## Ga3OCl5 [No. 2]
BSE on r2SCAN results
X-ray linear dichroism (XLD) at the oxygen K edge: 5.84 Mb
BSE depth of the lowest-energy O K-edge XAS peak below the CBM: 1.1 eV